Simulation summary

B2GP-PLYP-D3(BJ)//ωB97X-D3(BJ) predicts that dissociative ionization of gaseous GeHI₃ into GeHI₂ + I⁺ + 2 e⁻ by electron impact (remark: not checked against measurements) has a thermodynamic energy threshold E_thr at 0 K of 12.83 eV.
B2GP-PLYP-D3(BJ)//ωB97X-D3(BJ) gives the gas-phase dissociative ionization e⁻ + RuF3Cl → RuF3⁺ + Cl + 2 e⁻ (remark: not checked against measurements; a ground state's spin is unsure) a thermodynamic energy threshold E_thr at 0 K of 12.99 eV.
B2GP-PLYP-D3(BJ)//ωB97X-D3(BJ) predicts that the gas-phase dissociative electron attachment e⁻ + HfCp(OMe)2 → Hf(OMe)2 + Cp⁻ (remark: not checked against measurements) has a thermodynamic energy threshold E_thr at 0 K of 2.39 eV.
B2GP-PLYP-D3(BJ)//ωB97X-D3(BJ) gives the gas-phase dissociative ionization e⁻ + ScCl2(OMe) → ScCl2⁺ + OCH3 + 2 e⁻ (remark: not checked against measurements) a thermodynamic energy threshold E_thr at 0 K of 12.31 eV.